Calculated properties

When a free-standing [110] nanowire (d = 0.81 nm) of Mo3Al intermetallic in Pm-3n (24 atoms per repeat, as Al6Mo18) is calculated with RPBE on rescaled r2SCAN geometries (remark: this method missed its lab check on elements' work functions), the work function is 3.47 eV.
We ran LAK on r2SCAN geometries on a Ga atom (bonded to 4 O; 3.18 Å from the defect) at an O vacancy holding two H (charge 0; as two H on metals; the missing O was bonded to 3 Ga; nearest metals Ga at 2.1 Å, Ga at 2.3 Å, Ga at 2.9 Å, Zn at 3.0 Å and Ga at 3.2 Å) in non-crystalline In–Ga–Zn oxide with [In]:[Ga]:[Zn] = 1:4:1 (remark: such values missed their lab check; a learned potential made the glass; includes a lasting rearrangement of the glass) and found that its quadrupole coupling C_Q of ⁷¹Ga is 32.4 MHz.
We ran DFT (r2SCAN) on Cr segregant at the Ta-terminated Mo(110)/WC-type TaN(0001) coincidence interface (substituting on the most compressed Mo site, one solute atom per 1.05 nm², matched at 15:14 surface cells, rotated by 0.4°, TaN strained by 1.4% and -0.7%) (remark: not checked against measurements; an idealized interface, with no sites tried inside the TaN) and found that its segregation energy from a substitutional site in bulk Mo (negative if bound) is 0.04 eV.
When vacancy-mediated migration of beryllium in Ti5Si3 (titanium silicide) in P63/mcm (on Ti's site, paired with a vacancy of Ti) is calculated with PBEsol on r2SCAN geometries (remark: the same calculation in r2SCAN missed its lab check; an upper bound), the activation energy of diffusion at a fixed vacancy concentration is 2.39 eV.
We ran DFT (r2SCAN) on V2AlC (vanadium aluminum carbide) in P63/mmc (MAX-phase structure, in tension along [2-1-10], other stresses relaxed) (remark: run without spin, though a magnetic state lies lower at the highest stress; past the first instability in r2SCAN) and found that its strain energy (at 20% tensile strain) is 295.0 meV/atom, its strain energy (at 22.5% tensile strain) is 352.1 meV/atom, its strain energy (at 25% tensile strain) is 409.1 meV/atom and its strain energy (at 27.5% tensile strain) is 459.6 meV/atom.
When the scandium–chlorine complex (Sc_Si–Cl_C) in 4H-SiC (4H polytype, charge +1, spin 1/2, on the quasi-cubic site of C and the quasi-cubic site of Si, about Cs symmetry, nucleus: Sc with 4 C at 2.06 to 2.36 Å and 1 Cl at 2.49 Å, part of the defect, 4.11 Å from the atom with the most spin) is calculated with r2SCAN on HSE06 geometries (remark: not checked against measurements), the quadrupole coupling eQVzz/h of ⁴⁵Sc is -42.4 MHz.
When an In vacancy near the interface of Al2O3 on In-terminated InP(001) (1.2 Å into the InP from interface 1, the upper cation-terminated (001) face of InP against Al2O3, at a site bonded to 2 O + 2 P, Fermi level at the VBM of InP, against tetragonal In) is calculated with HISS (remark: one site in one model; a hybrid's energy for a metal is a doubtful reference; not checked against measurements), the formation energy (charge -1) is 4.00 eV, the formation energy (charge -2) is 5.78 eV and the formation energy (charge -3) is 7.70 eV.
We ran HSE06-D3(BJ)//r2SCAN+rVV10 on the etch step (*Ge)GeH2Cl → *GeH + GeHCl(g) (GeHCl leaving) on Ge(111), with one H on each top Ge atom (1.25 nm² cell) (remark: r2SCAN+rVV10 missed its lab check on barriers; the products lie above the transition state; the saddle covers only part of the step) and found that its activation barrier is 1.62 eV and its overall barrier (largest rise from any state to a later one, desorption included) is 1.94 eV.